First-principles data

Q: What does r²SCAN, for one domain at 0 K give for Cd3Se2S in Cmc21, #36?
A: The magnitude of the longitudinal piezoelectric coefficient d33 along c is 7.5 pC/N.

Task: estimate the r²SCAN+rVV10, for one domain at 0 K result for chalcopyrite GaAlAs2.
Answer: magnitude of the longitudinal piezoelectric coefficient d33 along c 0.0 pC/N

Q: What does PBEsol, for one domain at 0 K give for AgGaSiO4 in R3c, #161?
A: The magnitude of the longitudinal piezoelectric coefficient d33 along c is 6.1 pC/N.

Q: What does r²SCAN, for one domain at 0 K give for MgZn4O5 in P3m1, #156?
A: The magnitude of the longitudinal piezoelectric coefficient d33 along c is 13.2 pC/N.